Calculated properties

- hexagonal CaAlSi (space group #194): r2SCAN meta-GGA permittivity at 633 nm (ε1) 7.3, permittivity at 633 nm (ε2) 12
- tetragonal Y₄ScSe₅ (space group #87): r2SCAN meta-GGA permittivity at 633 nm (ε1) -5.1, permittivity at 633 nm (ε2) 2.5
- orthorhombic Pd₅Se (space group #65): r2SCAN meta-GGA permittivity at 633 nm (ε1) -11, permittivity at 633 nm (ε2) 22
- Sc7Rh2S2 (space group Imm2): r2SCAN meta-GGA permittivity at 633 nm (ε1) -0.99, permittivity at 633 nm (ε2) 12
- Y2Pd6P (space group Fm-3m): r2SCAN meta-GGA permittivity at 633 nm (ε1) 5.3, permittivity at 633 nm (ε2) 7.8
- Sc4Ni2PdZn (space group R-3m): r2SCAN meta-GGA permittivity at 633 nm (ε1) 0.56, permittivity at 633 nm (ε2) 8.5
- tetragonal MgAg₆Sb (space group #123): r2SCAN meta-GGA permittivity at 633 nm (ε1) -13, permittivity at 633 nm (ε2) 14
- rhombohedral La₂Rh₃Sn (space group #166): r2SCAN meta-GGA permittivity at 633 nm (ε1) -1.4, permittivity at 633 nm (ε2) 21
- tetragonal Zr₄RuRh₃ (space group #139): r2SCAN meta-GGA permittivity at 633 nm (ε1) -1.3, permittivity at 633 nm (ε2) 15
- rhombohedral Sc₃Ni₈Sn (space group #160): r2SCAN meta-GGA permittivity at 633 nm (ε1) -4.6, permittivity at 633 nm (ε2) 20
- rhombohedral Mg₂Pt₃Al₂ (space group #166): r2SCAN meta-GGA permittivity at 633 nm (ε1) -5.2, permittivity at 633 nm (ε2) 25
- monoclinic CaYSc₂S₄ (space group #10): r2SCAN meta-GGA permittivity at 633 nm (ε1) -3.6, permittivity at 633 nm (ε2) 2.0